With harmonic transition-state theory on r2SCAN+rVV10//rev-vdW-DF2, we obtain for the reaction N2H4* → 2 NH2* on Ru(10-15) precovered with 0.6 cymene per nm² (1.69 nm² cell, cymene: p-cymene) (remark: the same calculation in rev-vdW-DF2 missed its lab check on clean surfaces' barriers; the search may have missed a lower arrangement of the layer) a log10(k_f/s⁻¹) at 200 °C of 8.1, a log10(k_f/s⁻¹) at 300 °C of 9.1, a log10(k_f/s⁻¹) at 400 °C of 9.7 and a log10 of the backward rate constant in site⁻¹ s⁻¹ at 300 °C and unit coverages of -15.4. With harmonic transition-state theory on r2SCAN+rVV10//rev-vdW-DF2, we obtain for the reaction Rh(cod)(Cp)* → Rh(cyclo[CCHCHCHCH])(cod)* + H* on Rh(211) precovered with 7.9 O per nm² (1.78 nm² cell, cod: 1,5-cyclooctadiene) (remark: the same calculation in rev-vdW-DF2 missed its lab check on clean surfaces' barriers; the surface itself rearranges; the layer rearranges into a higher form than its reference, and a lower one may exist; an adsorbate's ring lies on the surface, and has nearly left its metal; the slab's lower magnetic state isn't used; may be too fast, as any rise to the separated fragments isn't counted) a log10(k_f/s⁻¹) at 200 °C of 3.6, a log10(k_f/s⁻¹) at 300 °C of 5.5 and a log10(k_f/s⁻¹) at 400 °C of 6.8. Calculations on the reaction Ir(EtCp)(cod)* → Ir(cyclo[CCH2CH2CHCHCH2CH2CH])(EtCp)* + H* on Ir(211) precovered with 7.7 CO per nm² (1.82 nm² cell, cod: 1,5-cyclooctadiene) with harmonic transition-state theory on rev-vdW-DF2 (remark: this method missed its lab check on clean surfaces' barriers; the barrier may be too high, as the path starts above the reactants' lowest state; may be too fast, as any rise to the separated fragments isn't counted) yield a log10(k_f/s⁻¹) at 200 °C of -5.6, a log10(k_f/s⁻¹) at 300 °C of -2.4 and a log10(k_f/s⁻¹) at 400 °C of -0.2. With harmonic transition-state theory on RPBE//rev-vdW-DF2, we obtain for the dissociation of adsorbed MoO2Br2 into adsorbed MoOBr2 and O on NH-precovered Mo(321) (12.6 NH per nm²) (cell cross-section 1.11 nm^2) (remark: it may split as it lands; a ligand has nearly left the adsorbed molecule; the barrier may be far too high, as the top wasn't joined to the reactant; no saddle, as the path falls straight to the products; may be too fast, as any rise to the separated fragments isn't counted) a log10(k_f/s⁻¹) at 200 °C of 7.2, a log10(k_f/s⁻¹) at 300 °C of 8.1 and a log10(k_f/s⁻¹) at 400 °C of 8.7.